Computed values

According to r²SCAN, rhombohedral NbBiBa2O6 (space group No. 148) (-1% (0001) biaxial strain) (remark: without LO-TO splitting) has a maximum zone-center phonon frequency (no LO-TO splitting) of 765 cm^-1.